Calculated properties

When a (11-20) slab of K6O2Se (P-31m, #162) (10.3 Å film) is calculated with r²SCAN, the electron affinity χ is 0.95 eV. We ran LDA on a (110) slab of KNa2P (Fm-3m, #225) (7.6 Å film) and found that its electron affinity χ is 2.66 eV. When a (100) slab of Gd2Te3 (Pnma, #62) (11.9 Å film) is calculated with HSE06, the electron affinity χ is 5.24 eV. When a (001) slab of KCl3 (P-1, #2) (15.2 Å film) is calculated with r²SCAN, the electron affinity χ is 4.57 eV. When a (110) slab of BaMgH4 (Cmcm, #63) (3.9 Å film) is calculated with HSE06, the electron affinity χ is 1.37 eV. We ran r²SCAN on a (010) slab of ordered CaS0.8Se0.2 (C2/m, #12) (4.0 Å film) and found that its electron affinity χ is 1.85 eV. When a (100) slab of Y3Sc2InN6 (C2/m, #12) (10.0 Å film) is calculated with HSE06, the electron affinity χ is 1.89 eV. When a (010) slab of ordered Pb2CdS1.5Se1.5 (C2/m, #12) (12.4 Å film) is calculated with MS1, the electron affinity χ is 3.36 eV. When a two-dimensional (2D) nanosheet of ScTaO4 (P2/m, #10) (3 layers) is calculated with r²SCAN, the electron affinity χ is 4.33 eV. When a (101) slab of AmOCl (P4/nmm, #129) (10.2 Å film) is calculated with HSE06 (remark: doubtful), the electron affinity χ is 3.54 eV. We ran HISS on a (010) slab of Cu2HgIn2S5 (Cm, #8) (7.9 Å film) and found that its electron affinity χ is 4.22 eV. When the (110) surface of Fe2HfF8 (I-42m) (7.0 Å film) is calculated with r²SCAN+rVV10, the electron affinity χ is 4.77 eV. We ran PBEsol on a (010) slab of CdZn2Se3 (Cc, #9) (6.1 Å film) and found that its electron affinity χ is 3.86 eV. When a (11-20) slab of KCrO2 (P6_3/mmc, #194) (6.1 Å film) is calculated with HSE06 (remark: not the ground state), the electron affinity χ is 0.85 eV. We ran HSE06 on a two-dimensional (2D) nanosheet of Bi3SbGa2Te9 (Cm, #8) (2 layers) (remark: doubtful) and found that its electron affinity χ is 4.55 eV. When a two-dimensional (2D) nanosheet of MgCd2Cl6 (C2/m, #12) (3 layers) is calculated with HSEsol, the electron affinity χ is 3.68 eV.